DFT results

According to ωB97X-D3(BJ), gaseous GeCl3(OiPr)⁺ (doublet, cation of: trichloro(isopropoxy)germane) (remark: the ion is at best metastable) has a zero-point energy of 2.747 eV.

At the ωB97X-D3(BJ) level, gaseous SiHClI⁺ (singlet, cation of: chloroiodosilyl radical) shows a zero-point energy of 0.306 eV.

According to ωB97X-D3(BJ), gaseous ZrCl2(OH)2 (name: dichlorodihydroxozirconium) has a zero-point energy of 0.742 eV, a minimum harmonic frequency ω_min of 98 cm-1 and a highest ν_harm of 4007 cm-1.

At the ωB97X-D3(BJ) level, gaseous Al2Cl6⁺ (doublet, cation of: aluminium trichloride dimer) shows a zero-point energy of 0.300 eV, a minimum harmonic frequency ω_min of 15 cm-1 and a highest ν_harm of 696 cm-1.